First-principles data

Task: estimate the transition-state theory on optB88-vdW//r2SCAN+rVV10 result for the reaction [C4H9S]* + Hf(NMe2)4 → NMe2* + [C4H9S]Hf(NMe2)3 (Hf(NMe2)4 = tetrakis(dimethylamido)hafnium) at a full inhibitor layer of butanethiol (bound by BuSH + OH* → C4H9S* + H2O; 3.3 per nm²), less one molecule per cell, on a-HfO2 with an OH site density of 6.7 sites/nm² (1.19 nm² slab cell, gas phase at 10 Pa) (remark: not checked against measurements; from a constrained structure, not a true saddle; in the adsorbed product the ligand only bridges to the surface; one patch of a glass that a learned potential made; other bonds change too; the products lie above the transition state; the top may be a constrained point on the way into the layer; with estimated vibrations).
Answer: log10(r_net / s⁻¹) per site at 150 °C, competing reactions neglected -1.5, log10(r_net / s⁻¹) per site at 250 °C, competing reactions neglected -0.6 and log10(r_net / s⁻¹) per site at 350 °C, competing reactions neglected -0.2

Q: What does transition-state theory on rev-vdW-DF2//r2SCAN+rVV10 give for the reaction O-H* + Ru(tmm)(CO)3 → O-Ru(CO)3(tmm·H)* (Ru(tmm)(CO)3 = tricarbonyl(trimethylenemethane)ruthenium) at a full inhibitor layer of ethanol (bound by EtOH + OH* → C2H5O* + H2O; 5.4 per nm²) on a-Al2O3 with an OH site density of 7.2 sites/nm² (1.11 nm² slab cell, gas phase at 10 Pa) (remark: not checked against measurements; from a constrained structure, not a true saddle; one patch of a glass that a learned potential made; the final products' energy is unknown; the slab has a lower form; with estimated vibrations)?
A: The log10(r_net / s⁻¹) per site at 150 °C, competing reactions neglected is -52.4, the log10(r_net / s⁻¹) per site at 250 °C, competing reactions neglected is -42.7 and the log10(r_net / s⁻¹) per site at 350 °C, competing reactions neglected is -36.1.